{"compound": "β-Si3N4", "system": "P(Si)-H(i) associate, Cs-symmetric defect, net charge 0", "method": "DFT-r2SCAN", "hydrogen–nitrogen bond distance in the defect center [angstrom]": 1.004, "d(H···N) from the defect H to the closest acceptor it faces [angstrom]": 2.252, "net spin magnetic moment [μB]": 0}